Simulation summary

We ran DFT (r2SCAN) on BaSrC3 [No. 8] (temperature: 300, carriers: electrons, doping: 19) and found that its AMSET peak σS² along the most favourable axis divided by σS² along the least favourable axis at equal n-type doping and 300 K is 3.5, its peak dimensionless figure of merit for electron carriers at 300 K with an assumed phonon thermal conductivity κ_ph is 0.17, its CBM deformation potential E_def is 2.9 eV and its optical dielectric constant (AMSET input) is 7.4. We ran DFT (r2SCAN) on TlAg6Cu6Al11S24 [C2] (temperature: 300, carriers: electrons, doping: 19) and found that its AMSET peak σS² along the most favourable axis divided by σS² along the least favourable axis at equal n-type doping and 300 K is 1.4, its peak dimensionless figure of merit for electron carriers at 300 K with an assumed phonon thermal conductivity κ_ph is 0.07, its CBM deformation potential E_def is 4.8 eV, its optical dielectric constant (AMSET input) is 6.1 and its ε_static as supplied to AMSET is 8.5. We ran DFT (r2SCAN) on Na2BaCuGaSi3 [No. 31] (temperature: 300, carriers: electrons, doping: 19) and found that its AMSET peak σS² along the most favourable axis divided by σS² along the least favourable axis at equal n-type doping and 300 K is 27.7, its CBM deformation potential E_def is 1.4 eV, its optical dielectric constant (AMSET input) is 16.7, its ε_static as supplied to AMSET is 25.6, its effective polar-optical-phonon (POP) energy is 14 meV and its longitudinal (P-wave) modulus fed into AMSET is 66 GPa.